Calculated properties

AgBC4N4 (silver tetracyanoborate) (space group P-43m) (ε_[001] = +1.6%, uniaxial) was studied in DD-r2SCANH (remark: doubtful: the step to a band edge, which was taken from another method's bands, may not hold here), where its calculated smallest direct gap equals 8.664 eV.
Within DD-r2SCANH, AlInO3 (space group R3c) ((0001) biaxial strain, ε = -0.5%) is found to have a calculated smallest direct gap of 5.440 eV.
tetragonal silicon(IV) sulfide (under 6 GPa) was studied in DD-PBE0, where its calculated smallest direct gap equals 3.658 eV.
Within DD-r2SCANH, C6H7FO3 (space group P1) (under 1 GPa) is found to have a calculated smallest direct gap of 9.374 eV.
Experimentally, Mo0.5W0.5S2 (alloy, P63/mmc) has a smallest direct gap of 1.86 eV (300 K, A exciton transition energy, exciton binding not added). Within GFN1-xTB (tight binding), MoWS4 (space group Cm) (remark: doubtful: it relaxed to a cell whose proportions differ from the given one's by over 8%) is found to have a calculated smallest direct gap of 1.754 eV.
Within HSE12, Ag2Sr2PSb (space group P-6m2) (under 2 GPa) is found to have a calculated smallest direct gap of 0.587 eV.
Ga2GeO5 (space group Pnnm) (under 20 GPa) was studied in HSE06, where its calculated smallest direct gap equals 5.054 eV.
Within M11, CS2 (carbon disulphide) (space group Cmce) is found to have a calculated smallest direct gap of 8.640 eV.
NbKS3 (space group Amm2) (ε_[001] = -2.4%, uniaxial) was studied in optPBE-vdW (remark: doubtful: it relaxed to a cell whose proportions differ from the given one's by over 8%), where its calculated smallest direct gap equals 1.179 eV.
Measurements on unstrained CdS (P63mc) find a band gap of 2.4 eV (295 K). Measurements on unstrained CdS (wurtzite, zincblende) find a hole mass of 0.8 m_e (300 K). Within HSE06, CdS (cadmium(II) sulfide) (space group P3m1) (lattice fixed to that of HgS) is found to have a calculated smallest direct gap of 2.082 eV and a hole effective mass mh* harmonically averaged over directions of 0.402 m₀.
Within GW (G0W0 from r2SCAN), Ca5O4Se (space group C2/m) is found to have a calculated smallest direct gap of 3.570 eV.
C9H5N (space group P-1) (-0.75% biaxial strain in the (001) plane) was studied in HSE06+D3(BJ), where its calculated smallest direct gap equals 3.874 eV and its hole effective mass mh* harmonically averaged over directions equals 3.536 m₀.
Within HSE06, Pb5GeO8 (space group P-1) ((001) biaxial strain, ε = -2%) is found to have a calculated smallest direct gap of 3.539 eV.
Within HSE06+D3, Ga8Se5S3 (space group P3m1) (under 0.5 GPa) is found to have a calculated smallest direct gap of 2.033 eV.
C6H2Cl2O4 (space group P21/c) (under 1.5 GPa) was studied in r2SCAN, where its calculated smallest direct gap equals 1.048 eV.
PbSn3Te4 (space group Pm-3m) (under 6 GPa) was studied in M08-HX, where its calculated smallest direct gap equals 2.249 eV.
NiCs2IClBr2 (space group Pm) was studied in HSE06, where its calculated smallest direct gap equals 2.858 eV, its GH equals 5.09 GPa, its isotropic Young's modulus in the Voigt–Reuss–Hill (VRH) scheme equals 12.67 GPa, its polycrystalline Poisson's ratio ν (Hill average) equals 0.245, its longitudinal wave velocity of the polycrystalline aggregate equals 2.071 km/s and its polycrystalline transverse sound velocity equals 1.203 km/s.
Cd2Ba2AsSbF2 (space group P4mm) was studied in optB88-vdW, where its calculated smallest direct gap equals 0.671 eV.
C14H4Te12 (space group P-1) was studied in r2SCAN+rVV10, where its calculated smallest direct gap equals 0.561 eV.
Within B3LYP, InSbF6 (space group C2/m) (-3% uniaxial strain along [100]) is found to have a calculated smallest direct gap of 5.244 eV.
Within HSE06, IrRbS2 (space group P63/mmc) is found to have a calculated smallest direct gap of 2.405 eV, a hole effective mass mh* harmonically averaged over directions of 0.881 m₀, a GH of 43.56 GPa, an isotropic Young's modulus in the Voigt–Reuss–Hill (VRH) scheme of 109.9 GPa, a single-crystal elastic constant C11 of 174.6 GPa and a single-crystal elastic constant C12 of 60.45 GPa.
Experiment gives unstrained In2Ge2O7 (C2/m) a band gap of 4.43 eV. In2Ge2O7 (space group Fd-3m) (+2.4% uniaxial strain along [110]) was studied in HSE06, where its calculated smallest direct gap equals 3.089 eV, its strain energy equals 3.695 meV atom⁻¹ and its tension-positive uniaxial stress equals 4.776 GPa.
Within HSE06, ZnSnCa2O4 (space group P2/m) (under 16 GPa) is found to have a calculated smallest direct gap of 1.930 eV and a median optical transition energy of 7.118 eV.
PbPtH6 (space group R-3m) was studied in vdW-DF-cx, where its calculated smallest direct gap equals 2.948 eV.
GaBiSe2Te (space group P3m1) (+1.6% biaxial strain in the (0001) plane, other dimensions held) was studied in HSE06+D3(BJ) (remark: doubtful), where its calculated smallest direct gap equals 0.632 eV.
C6H2B2Cl2S4 (space group P-1) (under 2 GPa) was studied in GW (G0W0 from PBEsol), where its calculated smallest direct gap equals 4.802 eV.
Within HSE06, SnCdPb2Te4 (space group R3m) is found to have a calculated smallest direct gap of 0.958 eV.
Ba2GeO4 (dibarium germanate) (space group I4/mmm) was studied in HSE06, where its calculated smallest direct gap equals 4.545 eV and its median optical transition energy equals 10.58 eV.
C4H12Al2B12Cl12 (space group P21/c) (under 1 GPa) was studied in DD-r2SCANH, where its calculated smallest direct gap equals 5.953 eV.
Cu2GaLaCa2Se6 (space group Pm) was studied in HSE06, where its calculated smallest direct gap equals 0.808 eV.
Within HSE06, Na2CN2 (sodium cyanamide) (space group C2/m) is found to have a calculated smallest direct gap of 4.478 eV.
Within optB88-vdW, C29H23OP (space group Cc) (under 2 GPa) is found to have a calculated smallest direct gap of 3.378 eV.